compound; system; theory; remark; ⁷⁵As isotropic hfcc [MHz]; axial hyperfine interaction parameter b for ⁷⁵As (where A∥ = a + 2b) [MHz]
GaN; arsenic substitutional on nitrogen neighboring a cadmium substitutional on gallium (As(N)–Cd(Ga)), charge 0, spin 1/2, about Cs symmetry, nucleus: As with 3 Ga at 2.27 to 2.28 Å and 1 Cd at 2.47 Å, part of the defect and with the most spin; DFT-HSE06; "the isotropic part lacks core polarization; in a test radical the isotropic part was over 25% off the all-electron value"; 36.4; 196